With LDA, we obtain for Sr3PtAl2InSb2 (space group Amm2) (remark: doubtful: it includes the strain energy of another functional's geometry) a formation energy of -0.8 eV per atom. With vdW-DF3-opt1, we obtain for Sn₂TaS₂Se₄ (space group Cm, No. 8) a formation energy of -0.6 eV per atom. Calculations on RbMg4Bi3 (space group P4/mmm) with PBEsol yield a formation energy of -0.4 eV per atom. Calculations on ZrHfSi₄C₆ (space group Cm, No. 8) with MACE-MPA-0 (machine-learned potential) yield a formation energy of 0.0 eV per atom.